Calculated properties

polar orthorhombic HfO$_2$ [Pca2$_1$], complex formed by an O-site vacancy and Hf-site Ti (V$_\text{O}$–Ti$_\text{Hf}$), charge -1, spin 1/2, on the O site with 4 Hf at a mean 2.18 Å, about C1 symmetry, nucleus: Hf with 6 O at 2.04 to 2.21 Å, 3.35 Å from the atom with the most spin by DD-PBE0 on HSE06 geometries (remark: hardly checked against measurements for such a metal; the electron may be partly the host's own; the isotropic part lacks core polarization) -> isotropic ¹⁷⁷Hf hyperfine coupling a -3.52 MHz, axial ¹⁷⁷Hf hyperfine coupling b (A∥ = a + 2b) 0.83 MHz